{"compound": "GaAs", "space_group": "F-43m, cubic", "system": "Zn_i at the Ga-terminated core of the 30° Shockley partial, Burgers vector 1/6⟨112⟩, line along ⟨110⟩, glide plane (111), core structure: glide set, with its core atoms paired along the line, one defect per 16.0 Å of line", "method": "HSE06 on r²SCAN geometries", "remark": "the same calculation in r2SCAN missed its lab check in Si; the core shifts or is rebuilt, so it depends on the defects' spacing; includes the potential of a charged line, which depends on the cell", "E_b to the dislocation (E_b > 0 attractive), E_F − E_VBM = 0.42 eV [eV]": 1.36, "E_b to the dislocation (E_b > 0 attractive), E_F − E_VBM = 1.27 eV [eV]": 1.44}
{"compound": "Si", "space_group": "Fd-3m, cubic", "system": "Al dopant on the Si lattice site at the Shockley partial with 30° between its line and Burgers vector, Burgers vector 1/6⟨112⟩, line along ⟨110⟩, glide plane (111), core structure: glide set, with its core atoms paired along the line, one defect per 15.4 Å of line", "method": "r²SCAN", "remark": "this method missed its lab check", "E_b to the dislocation (E_b > 0 attractive), E_F − E_VBM = 0.14 eV [eV]": 0.34, "E_b to the dislocation (E_b > 0 attractive), E_F − E_VBM = 0.73 eV [eV]": 0.34}
{"compound": "ZnO", "space_group": "P63mc", "system": "N on O's site at the threading screw (c-type) dislocation, Burgers vector [0001], line along [0001], lowest core structure found, one defect per 10.4 Å of line", "method": "r²SCAN", "remark": "this method missed its lab check in Si", "E_b to the dislocation (E_b > 0 attractive), E_F − E_VBM = 0.1 eV [eV]": 2.05, "E_b to the dislocation (E_b > 0 attractive), E_F − E_VBM = 1.17 eV [eV]": 0.57}
{"compound": "Ir", "space_group": "Fm-3m, cubic", "system": "Mo solute substituting for Ir at the edge dislocation with Burgers vector 1/2⟨110⟩, dislocation with b = 1/2⟨110⟩ lying along ⟨112⟩ in the (111) slip plane, defect–image distance 9.4 Å along the line", "method": "RPBE on PBEsol geometries", "remark": "the same calculation in r2SCAN missed its lab check in other metals", "segregation energy to the dislocation, sign chosen so that positive means attraction [eV]": 0.36}